Crystal; Space group; Theory; Remark; Alloy formation energy referenced to the Im-3m phases of rubidium and sodium [meV per atom]
Rb2Na; P-3m1; DFT-LDA; doubtful: it includes the strain energy of another functional's geometry; 20.64